Computed values

Formula  Space group  Case  Functional  Remark  E_surf [J/m2]
(11-20) Zr3NbN4 surface  R-3m  d_slab = 8.0 Å  HSE06  doubtful: it includes the strain energy of another functional's geometry  2.76
Zr2Co2Sn  Cmmm  (100) surface, 5.8 Å film  MACE-MPA-0 (machine-learned potential)  -  1.79